Computed values

We ran r²SCAN on HfCuGa [P-6m2, No. 187] and found that its ρ is 10.75 g/cm3, its average nearest-neighbor distance is 2.544 Å, its length of lattice vector a is 4.141 Å, its c lattice constant is 6.483 Å and its average distance from the Ga site to its 3 nearest neighbors is 2.430 Å. When HfNbF6 [Fm-3m, No. 225] is calculated with SevenNet-l3i5 (machine-learned potential), the mean atomic volume is 18.9 Å³ per atom. When HfFeIrIn [F-43m, No. 216] ((110) biaxial strain, ε = +1.2%) is calculated with HSE06 (remark: doubtful), the theoretical minimum direct band gap is 0.684 eV. When La2Ag3AuSi4 [C222, No. 21] (under 4.5 GPa) is calculated with PET-MAD-S 1.6 (machine-learned potential), the mean atomic volume is 18.7 Å³ per atom. We ran MACE-MPA-0 (machine-learned potential) on TaVGe [Imma, No. 74] and found that its softest optical mode frequency at q = 0 (negative if unstable) is 72.15 cm⁻¹. We ran PET-OMat-S (machine-learned potential) on Rb2AuCl [Fm-3m, No. 225] and found that its softest optical mode frequency at q = 0 (negative if unstable) is 56.29 cm⁻¹. When ScIr2Pb [Fm-3m, No. 225] is calculated with r²SCAN, the N(E) within ~0.2 eV of E_F is 0.301 states/eV per atom, the average band velocity magnitude at E_F is 5.797 10⁵ m/s, the spin polarization P close to the Fermi level is 78.41 % and the maximum site-projected spin moment is 0.546 μ_B. We ran r²SCAN on LaSi4Ge [Cm, No. 8] and found that its mean atomic volume is 19.2 Å³ per atom. We ran HSE06 on Ba4N2HCl [R-3m, No. 166] and found that its softest optical mode frequency at q = 0 (negative if unstable) is 25.34 cm⁻¹. When InGa2AlSb4 [P-42m, No. 111] ((001) biaxial strain, ε = -1%) is calculated with CAM-B3LYP, the mean atomic volume is 30.0 Å³ per atom. We ran PET-OMAD-S (machine-learned potential) on Pt2CuAu [I4/mmm] and found that its mean atomic volume is 14.6 Å³ per atom. We ran M06-2X on MgCdZn2O4 [I-4m2, No. 119] ((001) biaxial strain, ε = +2%) and found that its theoretical bandgap is 5.75 eV. We ran MS0 on TiWMo2Si8 [P4/mmm, No. 123] and found that its E_form is -0.24 eV atom⁻¹. When La3O2S [P-3m1, No. 164] is calculated with MACE-MPA-0 (machine-learned potential), the mean atomic volume is 19.3 Å³ per atom. We ran SCAN+rVV10 on BaCa4O5 [C2/m, No. 12] (remark: doubtful: it includes the strain energy of another functional's geometry) and found that its E_form is -3.17 eV atom⁻¹. When BaSrCuO2Se [I4/mmm, No. 139] ((001) biaxial strain, ε = +0.5%) is calculated with PBEsol, the N(E) within ~0.4 eV of E_F is 0.358 states/eV per atom, the E_strain is 0.632 meV atom⁻¹ and the average in-plane stress (tensile positive) is 1.005 GPa.